Computed values

Formula, Symmetry, Theory, Result
monoclinic ordered Cd0.5Zn0.5Sb2, P2_1/c, Boltzmann equation in r²SCAN+rVV10, "share of the lattice thermal conductivity that is tunnelling between modes at 300 K by the Boltzmann equation in r2SCAN 2.64 %; ratio of the best direction's lattice thermal conductivity to the worst's at 300 K by the Boltzmann equation in r2SCAN 1.42; lattice thermal conductivity in its worst direction at 300 K by the Boltzmann equation in r2SCAN 3.58 W/(m K); mean width of the phonons, as a share of their frequency, at 300 K by the Boltzmann equation in r2SCAN 1.44 %; mean lattice thermal conductivity at 300 K by the Boltzmann equation in r2SCAN 4.11 W/(m K)"
CrTi3(PO4)6, R3, Boltzmann equation in r²SCAN, "share of the lattice thermal conductivity that is tunnelling between modes at 300 K by the Boltzmann equation in r2SCAN 65.36 %; ratio of the lattice thermal conductivity in r2SCAN at 300 K in the best direction to that in the worst 1.1; lattice thermal conductivity in r2SCAN at 300 K in the worst direction 1.32 W/(m K); mean width of the phonons, as a share of their frequency, in r2SCAN at 300 K 6.2 %; mean lattice thermal conductivity at 300 K by the Boltzmann equation in r2SCAN 1.37 W/(m K)"